{"compound": "RuCoNiSi6", "space_group": "No. 44", "system": "+0.5% biaxial strain in the (001) plane", "method": "DFT-PBE", "length of lattice vector a [Å]": 3.831, "b lattice parameter [Å]": 5.623, "lattice parameter c [Å]": 11.52, "crystallographic density Dx [g cm⁻³]": 5.181, "mean nearest-neighbour distance [Å]": 2.342, "minimum first-shell distance around Si [Å]": 2.321}